Calculated properties

With r2SCAN, we obtain for BiO$_6$Rh$_3$ (space group C2/m, No. 12) an E$_f$ of -0.91 eV atom⁻¹.

With r2SCAN+rVV10, we obtain for the (100) surface of TlCu3In6SiTe13 (space group P1) a γ$_{surf}$ of 0.45 J m⁻².

With Boltzmann equation in r2SCAN+U, we obtain for MgNiPt2O6 (space group R3) (temperature: 300) a mean fractional linewidth ⟨Γ/ω⟩ at room temperature from the r2SCAN+U phonon Boltzmann equation of 0.80 % and a wave-like tunneling fraction of the lattice thermal conductivity at room temperature from the Boltzmann transport equation with r2SCAN+U of 0.75 %.

Calculations on BLu$_3$N (space group R-3m, No. 166) (spin-orbit: if heavy) with Eliashberg theory (on r2SCAN's linear response, with PBEsol's spin-orbit correction) yield a superconducting critical temperature T$_c$ (isotropic Migdal–Eliashberg, r2SCAN, with any spin–orbit coupling correction) of 0.4 K, an anisotropic Eliashberg T$_c$ (r2SCAN, with any spin-orbit correction) of 0.7 K, an electron-phonon coupling strength of 0.40, a logarithmic average phonon frequency ω$_{log}$ of 21.6 meV, a r2SCAN electronic specific heat coefficient γ, including any spin-orbit correction of 8.47 mJ/(mol K²) and a clean-limit London penetration depth (r2SCAN, with any spin-orbit correction) of 67 nm.